With RS-DDH, we obtain for a neutral W vacancy defect (next to 3 S and 3 Te) in W₂SSeTe₂ [#156] (supercell size: 24 atoms) (remark: doubtful) a calculated largest eigenvalue gap in the neighborhood of the Fermi level of 0.216 eV and a calculated HOMO-LUMO gap of 0.216 eV.

With DFT-PBEsol, we obtain for Zn₂GeSiAs₄ [#1] a formation enthalpy of -0.10 eV/atom.